Calculations on an yttrium-for-scandium substitution (YSc) in Sc2S2Se [Immm, orthorhombic] (1 of 18 replaced) with DFT-PBEsol yield a ΔE_sub of -0.3 eV.

Calculations on a cadmium-for-gold substitution (CdAu) in KAuC2 [P4/mmm, tetragonal] (1 of 8 replaced) with vdW-DF (remark: doubtful: it includes the strain energy of another functional's geometry) yield a ΔE_sub of 1.6 eV.

Calculations on a cobalt-for-nickel substitution (CoNi) in Nb5Ni4P4 [P-1, triclinic] (1 of 8 replaced) with SCAN+rVV10 (remark: doubtful: it includes the strain energy of another functional's geometry) yield a ΔE_sub of 0.4 eV.

With OFR2, we obtain for a lanthanum-for-strontium substitution (LaSr) in Sr2PdCuAs2 [P-6m2, hexagonal] (1 of 8 replaced) (remark: doubtful: it includes the strain energy of another functional's geometry) a ΔE_sub of -0.8 eV.

With DFT-PBEsol, we obtain for a cobalt-for-vanadium substitution (Co_V) in vanadium(II) selenide [Cmcm, orthorhombic] (1 of 16 replaced) a ΔE_sub of 1.1 eV.

Calculations on Sr substituting for Mg in MgW2O6 [Pmn21] (1 in 4) with DFT-HSE06 yield a ΔE_sub of -1.4 eV.

With DFT-r2SCAN, we obtain for a phosphorus-for-carbon substitution (PC) (site 1 of 3) in TiHfCN [P4mm, tetragonal] (1 of 12 replaced) a ΔE_sub of 2.5 eV.

Calculations on a phosphorus-for-tellurium substitution (PTe) (site 3 of 4) in MgCd5S2Te4 [P3m1, trigonal] (1 of 12 replaced) with DFT-r2SCAN yield a ΔE_sub of 1.5 eV.

With DFT-PBEsol, we obtain for an indium-for-zinc substitution (InZn) in stannite copper zinc silicon selenide (1 of 4 replaced) a ΔE_sub of 1.1 eV.

Calculations on a molybdenum-for-gallium substitution (MoGa) in gallium mononitride (1 of 18 replaced) with DFT-PBEsol yield a ΔE_sub of 3.7 eV.

Calculations on an iridium-for-calcium substitution (Ir_Ca) (site 1 of 2) in tricalcium divanadate [C2/m, monoclinic] (1 of 12 replaced) with DFT-r2SCAN (remark: doubtful: the cell's symmetry or starting geometry may have kept it from a lower structure) yield a ΔE_sub of 8.7 eV.

With MACE-MPA-0 (machine-learned potential), we obtain for In substituting for Si (13-fold site) in Zr5Si4 [P63/mcm] (1 in 16) a ΔE_sub of 1.2 eV.